First-principles data

| compound | functional | remark | result |
|---|---|---|---|
| amorphous Sb19Ge14Se47Te20 | r2SCAN+rVV10 | a learned potential made the glass | density (d) 4.949 g/cm3; E 17.7 GPa; average coordination number 2.53; average distance between bonded atoms 2.576 Å; formation energy per atom (E_form) -0.131 eV/atom |
| a-Y–Al–Si–O (15.1 at.% Y, 11.3 at.% Al, 11.3 at.% Si and 62.3 at.% O) | r2SCAN+rVV10 | a learned potential made the glass | density (d) 3.884 g/cm3; E 110 GPa; average cation coordination number 5.21; average distance between bonded atoms 2.030 Å; formation energy per atom (E_form) -3.43 eV/atom |
| a-AgTe (atomic ratio Ag:Te = 18:82) | r2SCAN+rVV10 | a learned potential made the glass | density (d) 6.463 g/cm3; E 28.0 GPa; average coordination number 3.36; average distance between bonded atoms 2.883 Å; formation energy per atom (E_form) 0.0770 eV/atom |
| amorphous CoZrB alloy (atomic ratio Co:Zr:B = 78:12:10) | DFT-r2SCAN | a learned potential made the glass | density (d) 8.260 g/cm3; average coordination number 12.1; average distance between bonded atoms 2.534 Å; formation energy per atom (E_form) -0.0154 eV/atom |
| a-Hf–Ga–Zr–Ta–O (17.6 at.% Hf, 9.3 at.% Ga, 5.2 at.% Zr, 2.4 at.% Ta and 65.5 at.% O) | r2SCAN+rVV10 | a learned potential made the glass | density (d) 7.670 g/cm3; E 134 GPa; average cation coordination number 5.88; average distance between bonded atoms 2.058 Å; formation energy per atom (E_form) -3.23 eV/atom |
| a-Si–B–O–N (30.8 at.% Si, 10.3 at.% B, 22.4 at.% O and 36.5 at.% N) | r2SCAN+rVV10 | a learned potential made the glass | density (d) 2.620 g/cm3; E 156 GPa; average cation coordination number 3.72; average distance between bonded atoms 1.648 Å; formation energy per atom (E_form) -1.62 eV/atom |
| a-AsTe4Se5 | r2SCAN+rVV10 | a learned potential made the glass | density (d) 4.977 g/cm3; E 15.9 GPa; average coordination number 2.23; average distance between bonded atoms 2.569 Å; formation energy per atom (E_form) 0.0749 eV/atom |
| amorphous Zr72Cu28 | DFT-r2SCAN | a learned potential made the glass | density (d) 6.937 g/cm3; average coordination number 12.3; average distance between bonded atoms 3.049 Å; formation energy per atom (E_form) 0.0163 eV/atom |
| a-GaGeAsS (atomic ratio Ga:Ge:As:S = 15:9:22:54) | a learned potential | - | mass per unit volume 3.297 g/cm3; total atomic number density 39.09 atoms/nm³; average coordination number 2.799 |
| a-InSe (atomic ratio In:Se = 11:89) | r2SCAN+rVV10 | a learned potential made the glass | density (d) 4.553 g/cm3; average coordination number 2.42; average distance between bonded atoms 2.489 Å; formation energy per atom (E_form) -0.0696 eV/atom |